Computed values

N on C's site next to O on C's site in 4H-SiC (P63mc) (on the hexagonal site of C and the quasi-cubic site of C, net spin 1 μB at charge 0 and 0 μB at charge -1, in a metastable form at charge -1) was studied in DD-r²SCAN (remark: one charge is never the lowest (negative U); such values missed their lab check), where its emission width at 0 K (hole capture at charge -1) equals 0.47 eV.
the transition state for F diffusion into Cu(110) (1.8 F atoms/nm², between its most stable site on the surface and that 2.15 to 4.3 Å deep) was studied in rev-vdW-DF2 (remark: a whole plane shifted sideways, so it may depend on the slab's size; the saddle leads to a state with a displaced host atom), where its vibrational frequency of F in the fixed host (lower of two modes across the path) equals 162 cm⁻¹ and its vibrational frequency of F in the fixed host (higher of two modes across the path) equals 235 cm⁻¹.
B1-phase GaN with Be occupying 8.33% and Zr occupying 8.33% of cation sites (stress-free, one quasi-random Ga40Be4Zr4N48 cell) was studied in r²SCAN+rVV10, where its effective coordination number of Ga equals 5.8, its mean bond length of Ga equals 2.103 Å, its effective coordination number of Zr equals 5.8, its mean bond length of Zr equals 2.184 Å, its effective coordination number of Be equals 3.0 and its mean bond length of Be equals 1.718 Å.
interstitial O near the interface of amorphous Hf0.5Zr0.5O2 on amorphous SiO2 (4.0 Å into the amorphous Hf0.5Zr0.5O2 from interface 1, bonded to 3 Hf + 1 O at charge +2, bonded to 1 Hf + 1 Si at charge -2) was studied in HSE06 hybrid DFT (remark: one site in one model; includes a wider rearrangement of the stack; the defect moves or rebonds away from this site; not converged with the cell's size; its depth differs with its charge; this method missed its lab check; includes rebonding), where its mass-weighted displacement ΔQ between the charge states (0/-2) equals 33.3 amu^½ Å.
the gas-phase ligand exchange SiHCl3 + SiH4 → SiH2Cl2 + SiH3Cl was studied in transition-state theory with Eckart tunneling on CCSD(T)//ωB97X-D3(BJ) (remark: not checked against measurements), where its log10 of the rate constant in cm³ molecule⁻¹ s⁻¹ (100 °C, high-pressure limit) equals -41.1, its log10 of the rate constant in cm³ molecule⁻¹ s⁻¹ (200 °C, high-pressure limit) equals -35.1, its log10 of the rate constant in cm³ molecule⁻¹ s⁻¹ (300 °C, high-pressure limit) equals -31.1 and its log10 of the rate constant in cm³ molecule⁻¹ s⁻¹ (400 °C, high-pressure limit) equals -28.3.
Within HSE06 (relaxed in HSE06), interstitial O in non-crystalline InGaZnO4 (at a site where it rests at charge 0 as a peroxide ion, with O bonded to Ga at 1.88 Å, Zn at 2.07 Å, and O bonded to Zn at 2.00 Å, Zn at 2.22 Å, Fermi level at the conduction band minimum, against ½O2) (remark: a learned potential made the glass; not checked against measurements, and a related check on crystals missed; one site in one model; includes a lasting rearrangement of the glass) is found to have a formation energy (charge -2) of -1.24 eV.
Within r²SCAN on r²SCAN+rVV10 geometries, a C atom (bonded to 2 H, C and Al; one of 3 alike) of intact adsorbed AlEt3 on (2×1)-reconstructed Si(100) surface with one Si–NH2 and one Si–H per dimer, all Si–NH2 on the same side of the row (coverage 0.85 per nm²) is found to have a Bader charge of C (ground state) of -0.63 e, a Bader charge of C (with the core hole, counting its charge) of -1.30 e, an adsorbate's gain of Bader electrons with the core hole (which overstates the charge transfer) of 0.08 and a range of the initial-state C 1s shifts over the like atoms (highest less lowest) of 0.22 eV.
Within r²SCAN+rVV10, an O atom (bonded to H and C; accepting an H bond from O, donating an H bond to O) of intact adsorbed acetic acid on hydroxylated α-Al2O3(0001) surface with 5.1 terminal and 5.1 bridging OH groups per nm² (coverage 0.73 per nm²) (remark: a bond of the surface opens) is found to have a bond length O-H of 1.07 Å, a bond length O-C of 1.29 Å, a hydrogen-bond length from H to its acceptor (accepted from O) of 2.26 Å, a hydrogen-bond length from H to its acceptor (donated to O) of 1.45 Å and a height above the adsorbate-free surface's top heavy atom of 1.1 Å.
Within r²SCAN+rVV10, the reaction CH3* + H* → CH4(g) (recombinative desorption) at two bonded surface atoms (In-CH3 and N-H) on InN (10-10) surface, otherwise clean (1.61 nm² cell) (remark: this method missed its lab check on barriers) is found to have an activation barrier of 2.36 eV and a reverse barrier (from the adsorbed products) of 1.02 eV.
Within r2SCAN meta-GGA, an O atom (bonded to 3 In; 3.74 Å from the defect) at interstitial H (charge -1; as a hydroxyl; nearest metals In at 2.6 Å, In at 2.8 Å, In at 2.8 Å, In at 2.8 Å and In at 2.8 Å) in non-crystalline In-Zn oxide of metal composition In:Zn = 5:1 (remark: such values missed their lab check; a learned potential made the glass; it may ionize in a larger cell; metals trap two of the electrons, and in HSE06 such forms are almost never as stable as charge +1; includes a lasting rearrangement of the glass; the sign means little, as η is near 1) is found to have a quadrupole coupling C_Q of ¹⁷O of -2.54 MHz and a field-gradient asymmetry η of 0.93.
Within r2SCAN meta-GGA, the Ti(Si)–V(N) complex in beta-Si3N4 (P6_3/m) (on the N site with 3 Si neighbours at a mean 1.73 Å, net spin 0 μB at charge +3 and 1 μB at charge +2, in a metastable form at charge +3) (remark: one charge is never the lowest (negative U); one charge would lose its carrier to a band; this method missed its lab check) is found to have a transition level above valence band (+3/+2) of -0.31 eV and a transition level below conduction band (+3/+2) of 5.30 eV.
Within HSE06 on r²SCAN geometries, an O atom (bonded to 1 In and 2 Ga; 2.99 Å from the defect) at an O vacancy with two H 2.1 and 4.1 Å away (charge +2; as one H on metal and a hydroxyl; the missing O was bonded to 1 In and 2 Ga; the metals nearest to the vacant site are Ga at 2.4 Å, In at 2.5 Å, Ga at 2.6 Å, In at 3.2 Å and In at 3.3 Å) in amorphous In-Ga-Zn oxide (In:Ga:Zn = 3:2:1) (remark: such values missed their lab check; a learned potential made the glass) is found to have a quadrupole coupling C_Q of ¹⁷O of 5.78 MHz.